Q: What does HSE06 on r²SCAN geometries give for a Ga atom (neighbours O at 1.81, 1.86, 1.88 and 1.93 Å; nearest metal Zn at 2.93 Å; 4.47 Å from the defect) at an O vacancy (charge +1; the missing O was bonded to 3 Ga; nearest metals Ga at 1.9 Å, Ga at 2.1 Å, Ga at 2.2 Å, Zn at 2.9 Å and Ga at 3.0 Å) in amorphous GaZnO_x (Ga/Zn = 5/1) (remark: a learned potential made the glass; it may ionize in a larger cell; this form is never the stable one in HSE06)?
A: The s-orbital spin population in the atom's PAW sphere is 0.007 electrons, the p-electron spin moment of the atom within its PAW sphere is 0.005 electrons and the d spin density integrated over the atom's PAW sphere is 0.001 electrons.

Task: estimate the optB88-vdW//rev-vdW-DF2 result for splitting of chemisorbed CH2OH into adsorbed CHOH and a hydrogen adatom on Al-terminated Al3Ti(110) (remark: the same calculation in rev-vdW-DF2 missed its lab check).
Answer: energy barrier for the surface reaction from the adsorbed initial state 1.08 eV

Task: estimate the DFT-r2SCAN result for FeB-type TiSi (space group Pnma) (r2SCAN structure, axes b < c < a).
Answer: ballistic conductance per unit area across the (111) plane 0.243 ×10¹⁵ S/m²

Q: What does LAK give for SrAg2Si2 (space group #139) (r2SCAN-optimized geometry)?
A: The ⟨v_F⟩ is 8.93 ×10⁵ m/s.

Q: What does DFT-PBEsol give for polar Pca2₁ ZrO2 with cation-site fractions of 12.5% Sc and 12.5% Ta (stress-free, Zr24Sc4Ta4O64 SQS supercell, one configuration)?
A: The mean static dielectric constant at fixed strain is 26.8, the low-frequency dielectric constant along [100], the long axis, at constant strain is 23.2, the clamped static relative permittivity along b is 29.4 and the ε_cc(0) at fixed strain, c being the polar axis is 27.6.

Task: estimate the RPBE//r²SCAN+rVV10 result for the removal of one surface atom as CuF2(g) on Cu(111) surface carrying 18.2 adsorbed fluorine atoms per nm², with no termination before adsorption (surface area of 0.66 nm² per cell) (remark: not checked against measurements; a rebuilt layer, which a real surface needn't reach; an upper bound).
Answer: ΔE_rem (minimum over sites found, any ligands supplied by the surface) 1.83 eV

Q: What does r²SCAN molecular dynamics give for the recoil ejection of SiH from the surface of clean Si(100)-p(2×2) buckled-dimer surface after addition of 5.1 H atoms per nm² (T = 0 K, supercell area 1.18 nm², one trajectory following a 9.696 eV outward normal recoil of the whole SiH species, with its Si atom 1.39 Å deeper than the topmost atom and 3 Si–Si bonds to the surface)?
A: The normal kinetic energy of SiH at 6.84 fs is 8.62 eV, the normal kinetic energy of SiH at 14.16 fs is 6.39 eV, the normal kinetic energy of SiH at 22.79 fs is 4.16 eV, the normal kinetic energy of SiH at 32.39 fs is 2.96 eV, the normal kinetic energy of SiH at 44.21 fs is 2.20 eV and the normal kinetic energy of SiH at 58.69 fs is 1.55 eV.

Task: estimate the r²SCAN-D4/SMD//B3LYP-D4 result for the aqueous cleavage of the Si-O bond of Si(OSiH3)2(OH)-OSiH3 (a cluster model of SiO2) by F⁻ with NH4⁺ (3 further explicit waters, etchant at 1 mol/L, its parts already together, associative path) (remark: this method missed its lab check).
Answer: largest free energy barrier at 25 °C measured from the reactants or any preceding minimum 63.7 kJ mol⁻¹ and log10 k (Eyring, per bond, k in s⁻¹, 25 °C, 1 M preassociated etchant) 1.6

Task: estimate the ωB97M-V//ωB97X-D3(BJ) result for the gas-phase dissociative ionization e⁻ + TaCl3(NEtMe) → TaCl2(NEtMe)⁺ + Cl + 2 e⁻ (remark: not checked against measurements).
Answer: minimum energy thermochemically required for the reaction at 0 K 11.12 eV

Q: What does optB88-vdW//rev-vdW-DF2 give for CH3O* on Ir(111) (in-plane cell area 1.03 nm²) (remark: a forced packing, past saturation)?
A: The adlayer energy of formation normalized per adsorbate, 11.6 adsorbates per nm², reference gases CH4, H2O and H2 is 1.74 eV.

Q: What does optB88-vdW//rev-vdW-DF2 give for the reaction W((CH3)3CN)2(N(CH3)2)2(g) + 2/3 Si3H8(g) → WSi2(s) + 2 CH3C(CH2)CH3(g) + 2 CH3NCH2(g) + 5/3 H2(g) + 2 NH3(g) (remark: this method missed its lab check, putting depositions too far uphill)?
A: The electronic reaction energy ΔE_r is 1.89 eV, the reaction Gibbs energy at 200 °C with all gaseous species at partial pressures of 1 bar is -2.37 eV, the reaction Gibbs energy at 300 °C with all gaseous species at partial pressures of 1 bar is -3.20 eV and the reaction Gibbs energy at 400 °C with all gaseous species at partial pressures of 1 bar is -4.03 eV.

Q: What does r²SCAN+rVV10 give for a free-standing Hf0.5Zr0.5O2 slab (parent phase: tetragonal P42/nmc, orientation: (110), cation layers: 8) (hkl relative to a 3.6 Å × 3.6 Å × 5.2 Å cell, alternating Hf and Zr cation planes, each surface covered with 2 H2O per 26 Å² cell) (remark: not checked against measurements; it may have no barrier to the lower form; only metastable)?
A: The relative change in interlayer spacing from the bulk value for cation layers 1 and 2 (layer 1 at the surface, mean of the two faces) is 0.0 %, the relative change in interlayer spacing from the bulk value for cation layers 2 and 3 (layer 1 at the surface, mean of the two faces) is -0.2 %, the relative change in interlayer spacing from the bulk value for cation layers 3 and 4 (layer 1 at the surface, mean of the two faces) is 0.1 % and the relative change in interlayer spacing from the bulk value for cation layers 4 and 5 (layer 1 at the surface, mean of the two faces) is 0.0 %.